## MgFeF4 (magnesium iron fluoride) (space group Cmmm, #65), (100)-oriented surface, 13.4 Å film
PBEsol results
mean distance to the nearest neighbour: 1.979 Å
distance between the film's outermost nuclei: 12.79 Å
shortest distance between two atoms: 1.878 Å

## intermetallic Ti2HgSn (space group Pmmm, #47), (110)-oriented surface, 4.8 Å film
PBEsol results
mean distance to the nearest neighbour: 2.706 Å
distance between the film's outermost nuclei: 3.514 Å
shortest distance between two atoms: 2.541 Å

## Ga3AlP3As (space group Cm), (010) surface, 9.8 Å film
PBE results
mean distance to the nearest neighbour: 2.375 Å
distance between the film's outermost nuclei: 8.521 Å
shortest distance between two atoms: 2.333 Å

## W2Re (space group Fmmm), (001) surface, 13.3 Å film
PBEsol results
mean distance to the nearest neighbour: 2.661 Å
distance between the film's outermost nuclei: 10.92 Å
shortest distance between two atoms: 2.635 Å

## SrPd2As2 (strontium palladium arsenide) (space group I4/mmm, #139), (100)-oriented surface, 6.7 Å film
PBE results
mean distance to the nearest neighbour: 2.649 Å
distance between the film's outermost nuclei: 4.766 Å
shortest distance between two atoms: 2.476 Å

## SrCu2O3 (space group Cmmm), (100) surface, 9.8 Å film
r2SCAN results
mean distance to the nearest neighbour: 1.992 Å
distance between the film's outermost nuclei: 7.941 Å
shortest distance between two atoms: 1.854 Å

## MgZn3O4 (space group Amm2), (010) surface, 3.9 Å film
PBEsol results
mean distance to the nearest neighbour: 1.905 Å
distance between the film's outermost nuclei: 2.716 Å
shortest distance between two atoms: 1.861 Å

## HfO2 (space group P42/nmc), (100) surface, 8.8 Å film
r2SCAN results
mean distance to the nearest neighbour: 2.043 Å
distance between the film's outermost nuclei: 7.257 Å

## Ba2P (barium phosphide) (space group R-3m, #166), (10-11)-oriented surface, 3.9 Å film
PBEsol results
mean distance to the nearest neighbour: 3.025 Å
distance between the film's outermost nuclei: 1.086 Å
shortest distance between two atoms: 3.025 Å

## Heusler SnFeRu2, (110)-oriented surface, 8.7 Å film
PBEsol results
mean distance to the nearest neighbour: 2.565 Å
distance between the film's outermost nuclei: 7.078 Å
shortest distance between two atoms: 2.525 Å

## intermetallic CoAg, thin (11-20)-oriented layer, about 8 Å thick ({110} on the underlying cubic axes), with Pd for the outermost Ag
PBE results
mean distance to the nearest neighbour: 2.510 Å
height between the outermost atoms: 6.833 Å
distance from a replaced site to the nearest atom of the rest of the film: 2.676 Å

## NiFe (space group P4/nmm), (110) surface, 7.0 Å film
PBE results
mean distance to the nearest neighbour: 2.462 Å
distance between the film's outermost nuclei: 5.295 Å
shortest distance between two atoms: 2.443 Å